Simulation summary

KNa2H3 (space group Immm) was studied in PBEsol, where its cell volume per atom equals 17.0 Å³/atom. Within PBEsol, Au$_2$ScMg (space group Fm$\bar{3}$m) is found to have a cell volume per atom of 18.0 Å³/atom.